{"compound": "O/V(110) system after a total O2 exposure of 300 L at T = 600 K", "method": "BEEF-vdW (VASP)", "adsorption energy of the last O atoms [eV]": -2.25, "mean O adsorption energy [eV]": -4.05}
{"compound": "oxygen on Os(0001), after 3 L of O2 at 350 K", "method": "the mean of r2SCAN and BEEF-vdW", "adsorption energy of the last O atoms [eV]": -2.06, "mean O adsorption energy [eV]": -2.46}
{"compound": "O/Nb(110) system after a total O2 exposure of 100 L at T = 350 K", "method": "PET-MAD (a learned potential)", "adsorption energy of the last O atoms [eV]": -4.93, "mean O adsorption energy [eV]": -5.50}
{"compound": "O* on Pt_ML/Ru(0001) after O2 exposure (1 L, T = 350 K)", "method": "the mean of r2SCAN and BEEF-vdW", "adsorption energy of the last O atoms [eV]": -0.37, "mean O adsorption energy [eV]": -0.31}
{"compound": "O/Mo(110) system after a total O2 exposure of 99 L at T = 450 K", "method": "r2SCAN (VASP, hop ceiling: 5, runs: 32)", "adsorption energy of the last O atoms [eV]": -3.79, "mean O adsorption energy [eV]": -4.10}
{"compound": "oxygen on Al(111), after 1000 L of O2 at 250 K", "method": "the mean of r2SCAN and BEEF-vdW", "remark": "a bulk oxide is more stable", "adsorption energy of the last O atoms [eV]": -4.86, "mean O adsorption energy [eV]": -4.87}
{"compound": "O/Ti(0001) system after a total O2 exposure of 100 L at T = 300 K", "method": "r2SCAN (VASP)", "adsorption energy of the last O atoms [eV]": -5.38, "mean O adsorption energy [eV]": -5.98}
{"compound": "O/Pt(111) system after a total O2 exposure of 3 L at T = 400 K", "method": "the mean of r2SCAN and BEEF-vdW", "remark": "a saddle wasn't confirmed", "adsorption energy of the last O atoms [eV]": -1.08, "mean O adsorption energy [eV]": -1.08}
{"compound": "O* on Ru_ML/Re(0001) after O2 exposure (30 L, T = 200 K)", "method": "the mean of r2SCAN and BEEF-vdW", "remark": "a saddle wasn't confirmed", "adsorption energy of the last O atoms [eV]": -1.99, "mean O adsorption energy [eV]": -2.35}
{"compound": "oxygen on a monolayer of Pt on Ir(111), after 1000 L of O2 at 400 K", "method": "the mean of r2SCAN and BEEF-vdW", "adsorption energy of the last O atoms [eV]": -0.64, "mean O adsorption energy [eV]": -0.57}
{"compound": "O/Zr(0001) system after a total O2 exposure of 1000 L at T = 300 K", "method": "r2SCAN (VASP)", "adsorption energy of the last O atoms [eV]": -5.04, "mean O adsorption energy [eV]": -5.86}
{"compound": "oxygen on Ni(111), after 100 L of O2 at 250 K", "method": "r2SCAN (VASP)", "adsorption energy of the last O atoms [eV]": -1.40, "mean O adsorption energy [eV]": -2.20}
{"compound": "O* on Rh_ML/Ru(0001) after O2 exposure (10 L, T = 450 K)", "method": "BEEF-vdW (VASP, hop ceiling: 0.15)", "adsorption energy of the last O atoms [eV]": -1.59, "mean O adsorption energy [eV]": -1.64}
{"compound": "oxygen on a monolayer of Rh on Pt(111), after 1.34 L of O2 at 350 K", "method": "BEEF-vdW (VASP, runs: 64)", "adsorption energy of the last O atoms [eV]": -1.82, "mean O adsorption energy [eV]": -2.25}
{"compound": "O/Pd(111) system after a total O2 exposure of 100 L at T = 300 K", "method": "the mean of r2SCAN and BEEF-vdW", "adsorption energy of the last O atoms [eV]": -1.39, "mean O adsorption energy [eV]": -1.41}